First-principles data

| formula | symmetry | system | functional | remark | result |
|---|---|---|---|---|---|
| Nb8Mo6FeNi | Fmmm | pressurized to 3 GPa | GGA-PBEsol | - | N(E) within ~0.4 eV of E_F 0.773 states/eV per atom |
| MgCdRh8Zn4Si2 | I4/mmm | [001]–[100] shear strain: +1.5% | GGA-PBEsol | - | N(E) within ~0.4 eV of E_F 0.345 states/eV per atom; strain energy 1.014 meV per atom; shear stress τ 1.611 GPa |
| Y4CoNi3Ga8 | Cm | - | SG4 | - | N(E) within ~0.4 eV of E_F 0.527 states/eV per atom |
| La2RhIn8 | P4/mmm | +1.5% shear strain between [001] and [110] | optB88-vdW | - | N(E) within ~0.4 eV of E_F 0.436 states/eV per atom |
| HfPd3Te2Se6 | P1 | in the unit cell of PtPd3Te2Se6 | GGA-PBEsol | - | N(E) within ~0.4 eV of E_F 0.387 states/eV per atom |
| Pd8Sn2Bi | C2/m | +1.6% strain along [100], no Poisson relaxation | r²SCAN | - | N(E) within ~0.4 eV of E_F 0.424 states/eV per atom; strain energy 1.987 meV per atom; stress along the uniaxial loading direction (positive for tension) 2.333 GPa |
| C4N5S3 | P-1 | +2% biaxial strain parallel to (100), zero out-of-plane strain | LDA | - | N(E) within ~0.4 eV of E_F 0.188 states/eV per atom |
| Ti3RuCoCu | I4/mmm | (001) biaxial strain, ε = +1.5% | GGA-PBEsol | - | N(E) within ~0.4 eV of E_F 0.941 states/eV per atom; spin polarization around the Fermi energy 10.21 %; maximum site-projected spin moment 0.727 μ_B; strain energy 3.450 meV per atom; average in-plane stress (tensile positive) 3.012 GPa |
| PuPd2Si2 | I4/mmm | (110) biaxial strain, ε = +0.8% | r²SCAN | - | N(E) within ~0.4 eV of E_F 0.959 states/eV per atom; maximum site-projected spin moment 5.005 μ_B |
| Mn7LiCu4 | Pmm2 | - | GGA-PBEsol | doubtful | N(E) within ~0.4 eV of E_F 1.055 states/eV per atom; spin polarization around the Fermi energy 7.45 %; maximum site-projected spin moment 2.252 μ_B |
| ZrMo3S5Te3 | P3m1 | - | rev-vdW-DF2 | - | N(E) within ~0.4 eV of E_F 0.297 states/eV per atom; spin polarization around the Fermi energy 5.27 %; maximum site-projected spin moment 0.144 μ_B |
| Cu3ZnAl2 | Imma | (001) biaxial strain, ε = -1.2% | WC | - | N(E) within ~0.4 eV of E_F 0.180 states/eV per atom |
| TiAlMo12 | P2/m | at 6 GPa | GGA-PBEsol | - | N(E) within ~0.4 eV of E_F 0.605 states/eV per atom |
| NbSi2C3 | P3m1 | - | LDA | - | N(E) within ~0.4 eV of E_F 0.237 states/eV per atom |
| Fe2PdPtTe8 | C2/m | (001) biaxial strain, ε = +2% | GGA-PBEsol | - | N(E) within ~0.4 eV of E_F 0.736 states/eV per atom; spin polarization around the Fermi energy -40.16 %; maximum site-projected spin moment 1.043 μ_B; strain energy 4.668 meV per atom; average in-plane stress (tensile positive) 1.635 GPa |
| Ti3TaCo4Ge4 | Pmm2 | - | GGA-PBEsol | - | N(E) within ~0.4 eV of E_F 0.911 states/eV per atom |